DFT results

crystal  case  functional  remark  stable charge with the Fermi level at the VBM of amorphous In3GaZn2O8 [e]  stable charge with the Fermi level at the CBM of amorphous In3GaZn2O8 [e]
zinc on the hafnium site near the interface of a-HfO2 on a-In3GaZn2O8  d = 2.0 Å from interface 1 into a-HfO2, local coordination 8 × O  DFT-HSE06  one site in one model; shallow levels aren't counted; includes a wider rearrangement of the stack  2  -2
carbon on the oxygen site near the interface of a-Al2O3 on a-In3GaZn2O8  0.3 Å deep in a-Al2O3, measured from interface 1  TASK  one site in one model; shallow levels aren't counted; includes a wider rearrangement of the stack  6  -2